Hg3STeSe in P2_1, no. 4
functional: DFT-LDA
formation energy referenced to the Cmc21 phases of Hg3SSe2 and Hg3STe2: 1.499 meV per atom

Hg6S2TeSe3 in P1
functional: HSE06 hybrid DFT
remark: doubtful: it includes the strain energy of another functional's geometry
formation energy referenced to the Cmc21 phases of Hg3SSe2 and Hg3STe2: 3.447 meV per atom

Hg6S2Te3Se in P1
functional: r²SCAN+rVV10
formation energy referenced to the Cmc21 phases of Hg3SSe2 and Hg3STe2: 2.958 meV per atom